With r²SCAN, we obtain for monoclinic Au6GaGe2 (#12) a 5d-projected electron count per Au site in the occupied bands of 9.6, a centroid of the occupied Au 5d PDOS (E_F = 0) of -4.68 eV, a 4s-projected electron count per Ga site in the occupied bands of 1.3, a centroid of the occupied Ga 4s PDOS (E_F = 0) of -6.77 eV, a 4p-projected electron count per Ga site in the occupied bands of 2.2 and a centroid of the occupied Ga 4p PDOS (E_F = 0) of -4.53 eV.

With r²SCAN, we obtain for triclinic ordered Sr2In0.5Ga0.5 (#2) a m(In) of 0.11 μ_B.

Calculations on A15 triniobium aluminide (#223) with r²SCAN yield a real part of the dielectric function at 633 nm of -3.0 and an ε_2 at 633 nm of 29.

Calculations on Ag4SnSe5 (I4/m) with r²SCAN yield a N(E_F) including spin-orbit coupling of 0.32 per eV per atom.

Calculations on orthorhombic GaInPt (#62) with r²SCAN yield a volume-normalised absorption cross-section of a small spherical particle in water over 400–700 nm of 27 μm²/μm³ and a volume-normalised absorption cross-section of a small spherical particle in water over 700–1350 nm of 2.1 μm²/μm³.

With HSE06, we obtain for YSbF8 (P21/m) a theoretical band gap of 6.17 eV.

With r²SCAN, we obtain for monoclinic NiPtRh (#8) a N(E_F) including spin-orbit coupling of 1.14 per eV per atom and a cohesive energy with SOC of 5.04 eV atom⁻¹.

Calculations on orthorhombic La10Si5Zn (#42) with r²SCAN yield a smallest silicon–silicon separation d_min of 2.52 Å, a closest Zn–Si contact distance of 2.59 Å, a closest La–Si contact distance of 3.14 Å and a closest La–Zn contact distance of 3.19 Å.